1. ScZr2Co [No. 62], (100) facet, film 9.2 angstroms in thickness: r2SCAN+rVV10 work function Φ 3.58 eV
2. ScHfIrCo [No. 216], (110) facet, film 9.0 angstroms in thickness: DFT-PBEsol work function Φ 4.17 eV
3. YAg2Al [No. 225], (110) facet, film 4.8 angstroms in thickness: DFT (LDA) work function Φ 3.13 eV
4. CaMg2Ir [No. 63], (001) facet, film 12.0 angstroms in thickness: v2-sregTM work function Φ 3.42 eV